DFT results

| Formula | System | Method | Remark | C 1s binding energy (referenced to the vacuum level of the adsorbate-free surface, calibrated to one measured line) [eV] |
|---|---|---|---|---|
| Si(100)-(2×1) with two F atoms per dimer, one at each end | C atom (in C4H10Al; bonded to 3 H and C; one of 2 alike) of reacted AlEt3 (split into C4H10AlF (with F from the slab, on F) and C2H5 (on Si)), coverage 0.85 per nm² | HSE06 ΔSCF on r2SCAN+rVV10 geometries | its lab check passed, but had no case like this; other products may be lower | 290.11 |